DFT results

Compound	Space group	Functional	Result
PdSrZn2	Cmcm	r2SCAN	field gradient Vzz (Sr) 5.35 ×10²¹ V/m²; field gradient's asymmetry (Sr) 0.90; quadrupole coupling size (Sr) 39.4 MHz; highest NQR line (Sr) 6.12 MHz; field gradient Vzz (Pd) 7.00 ×10²¹ V/m²; field gradient's asymmetry (Pd) 0.42
CuKO9P3	P1	r²SCAN+U	field gradient Vzz (K) -2.86 ×10²¹ V/m²; field gradient's asymmetry (K) 0.44; quadrupole coupling size (K) 4.16 MHz; highest NQR line (K) 2.15 MHz; field gradient Vzz (Cu) 28.5 ×10²¹ V/m²; field gradient's asymmetry (Cu) 0.02